Calculated properties

A neutral Va(W) center (site 3 of 4) in W5Mo7 [No. 10] (tungsten-rich, 24 atoms/cell) was studied in SCAN+rVV10 (remark: doubtful: it includes the strain energy of another functional's geometry), where its ΔEf equals 3.57 eV.
Pt substituting for Mo in wolframite-type NiMoO4 [P2/c] (1 in 4) was studied in MGGAC, where its net magnetic moment of the simulation cell (spin only) equals 5.986 Bohr magnetons and its maximum site-projected spin moment equals 1.444 Bohr magnetons.
Within r2SCAN, a Sb(Bi) center in RhBiS [No. 198] (substitution level 1/8) is found to have a lattice constant a of 6.171 Å, a mean dopant–neighbour distance over the 4 closest atoms of 2.597 Å and a ΔV_atom/V_atom of -0.659 %.
Within PBEsol, a (100)-oriented surface of Ca2BeN2 [No. 139] (5.3-Å-thick slab) is found to have a specific surface energy of 1.64 J/m2.
Within HSE06, BiAs3Se6 [No. 11] is found to have a computed largest gap near EF of 0.964 eV and a computed energy of the lowest unoccupied state relative to the highest occupied state of 0.964 eV.
Within r2SCAN, a neutral O(i) center in HfTa3C4 [No. 65] (32-atom simulation cell, with respect to the elemental phases) is found to have a ΔEf of 1.71 eV.
The (110) surface of Sc2HfGa [P4/mmm] (9.0 Å film) was studied in r²SCAN+SOC, where its electronic DOS in a window of about ±0.2 eV centered on the Fermi energy equals 1.088 states/eV per atom.
Within r2SCAN, a thin (010)-oriented layer of Ag2Cu2TeO6 (around 9 Å in thickness, indices relative to the ordered structure's axes, outermost Cu exchanged for Co) is found to have a magnetic moment per atom of 0.36 Bohr magnetons per atom.